Calculated properties

[r2SCAN] tetragonal MgCo4In6 in I-42m, #121: maximum ρλ over the transport axes = 104 ×10⁻¹⁶ Ω m²
[r2SCAN] tetragonal TaNb5Rh2 in P-4m2, #115: imaginary dielectric function ε_2 (interband only) at 0.5 eV = 101, imaginary dielectric function ε_2 (interband only) at 0.75 eV = 80, imaginary dielectric function ε_2 (interband only) at 1 eV = 60, imaginary dielectric function ε_2 (interband only) at 1.25 eV = 54, imaginary dielectric function ε_2 (interband only) at 1.5 eV = 54, imaginary dielectric function ε_2 (interband only) at 2 eV = 36
[r2SCAN] tetragonal YPtAsO in P4/nmm, #129: real permittivity ε′ at 633 nm = 4.3, imaginary dielectric function ε_2(633 nm) = 1.2
[r²SCAN + SOC] tetragonal Rb4MgH6 in P4/mnc, #128: spin-splitting energy ΔE (VB) = 0.00 meV, VB spin-splitting coefficient α = 0.00 eV Å, spin splitting of the conduction band = 0.00 meV, spin-splitting strength α in the conduction band = 0.00 eV Å
[r2SCAN] PdSeF6 in R-3: hole effective mass in the ab plane = 1.7 m0, c-axis hole effective mass = 1.6 m0
[r2SCAN] triclinic Na2Cu5Si4O14 in P-1, #2: bulk modulus divided by modulus of rigidity = 1.57, longitudinal wave speed c_L = 5.43 km/s, shear sound velocity = 3.19 km/s, v_m = 3.53 km/s, Debye temperature = 460 K, κ_min = 1.3 W/mK
[r²SCAN+U+rVV10] triclinic Rb2TlTiI6 in P-1, #2: E above hull = 24 meV/atom, D_calc = 4.59 g/cm^3, SOC-corrected formation energy = -1.151 eV/atom
[r2SCAN] trigonal LaMg2N2 in P-3m1, #164: maximum ρλ over the transport axes = 821 ×10⁻¹⁶ Ω m²
[r2SCAN] tetragonal CaZn2AlSi in I-4m2, #119: mean net atomic charge of Ca from Bader analysis = 1.38 e, mean net atomic charge of Zn from Bader analysis = -0.76 e, mean net atomic charge of Al from Bader analysis = 1.03 e, mean net atomic charge of Si from Bader analysis = -0.89 e
[r²SCAN+rVV10] monoclinic CsRbGeOS2 in C2/m, #12: calculated minimum direct band gap = 3.38 eV
[r2SCAN] monoclinic Co3Te4 in C2/m, #12: E_form = -0.09 eV/atom
[r2SCAN] tetragonal BaSr2In2O6 in I4/mmm, #139: d_NN(In–O) = 2.05 Å, d_NN(Sr–O) = 2.35 Å, d_NN(Ba–O) = 2.77 Å